Simulation summary

Formula	Symmetry	Method	Surface energy [J/m²]
Sb₂Te(10-13)	P-3m1, #164	r²SCAN+rVV10	0.37
Cd₂InAsS₂(100)	Cmc2₁, #36	r²SCAN+rVV10	0.48